Calculated properties

PBEsol gives SiC: 4H-SiC with 2 Al and 3 C added, and 2 Si removed, in charge state −1, structure 728aae an energy from the start of -8.14 eV.

r2SCAN predicts that Si: silicon with 2 P added and 1 Si removed, structure 40f293 has an energy from the start of -0.58 eV.

PBEsol predicts that WS2: monolayer WS2 with 3 W removed, structure 525baa has an energy from the start of 1.18 eV.

PBEsol predicts that HfO2: polar orthorhombic HfO2 with 1 La, 1 O, 1 Y and 2 H added, and 2 Hf removed, in charge state −2, structure 14740b has an energy from the start of -0.47 eV.

PBEsol predicts that WSe2: monolayer WSe2 with 3 Si added and 2 Se removed, structure e87c59 has an energy from the start of -1.02 eV.

PBEsol gives GaAs: GaAs with 1 B and 2 H added, and 1 Ga removed, in charge state −2, structure 2eb997 an energy from the start of -0.26 eV.

PBEsol gives GaN: the GaN(10−10) surface with 1 B and 2 O added, and 1 N removed, structure 639c43 an energy from the start of -5.12 eV.

PBEsol gives BN: monolayer hexagonal BN with 2 N removed, structure 951b6f an energy from the start of 1.48 eV.